DFT results

crystal; space group; case; functional; CBM depth below vacuum [eV]
zinc-blende SiGe; No. 216; (110) facet, 17.7 Å film, hydrogen-capped; DFT (PBEsol); 3.64